Computed values

Compound, Space group, Case, Theory, Atomic volume [A^3/atom]
Ba4As, "Pm-3m, #221", -, DFT (PBEsol), 53.3
Zn3CdO4, "P-4m2, #115", -, HSE06 hybrid DFT, 12.9
TiPd2, I4/mmm, -, r2SCAN+D3(BJ)-ATM, 15.1
GaB2P3, "P3m1, #156", "biaxial ε_∥ = -0.8%, (0001) plane", TM, 13.9
BaPtSi3, I4mm, -, HSE06 hybrid DFT, 19.4
AlRhPt2, "P4/mmm, #123", -, PET-OMat-S (machine-learned potential), 14.7
Mo3S3Se2Te, "P3m1, #156", -0.8% strain applied along the [1-100] axis, PET-OMAD-S+D3(BJ) (machine-learned potential), 17.9
CaRa3O4, "Cmmm, #65", -, optB86b-vdW, 20.8